Calculated properties

tetragonal NaRbS (#129) by AFQMC on cohesion (against r2SCAN+rVV10) → change in cohesive energy on going from DFT to auxiliary-field QMC -0.06 eV/atom
monoclinic silicon diselenide (#14) by DFT-HSE06 → computed min. direct gap 3.25 eV, computed fundamental gap including spin–orbit effects 3.24 eV; vs experimental value: SiSe2 (phase not stated): band gap = 2.4 eV
orthorhombic AsCdP (#24) by DFT-r2SCAN → magnetic moment per atom 0.00 μB/atom
tetragonal LaMnSi (#129) by DFT-PBEsol → computed E_g 0.00 eV